Simulation summary

DFT-r2SCAN run on ScZr3Zn8 (P3m1) finished: mean atoms-in-molecules (AIM) charge on Sc = 1.39 e, mean atoms-in-molecules (AIM) charge on Zr = 1.08 e, mean atoms-in-molecules (AIM) charge on Zn = -0.58 e
DFT-r2SCAN run on Al4 Pd4 Sc3 (Immm) finished: plasma energy = 3.85 eV, square root of the mean-square Fermi velocity = 3.69 ×10⁵ m/s, bulk resistivity × electron mean free path = 14.0 ×10⁻¹⁶ Ω m², lowest plasma frequency ωp = 3.14 eV, ħω_p (max) = 4.88 eV, best-axis ρλ = 8.85 ×10⁻¹⁶ Ω m²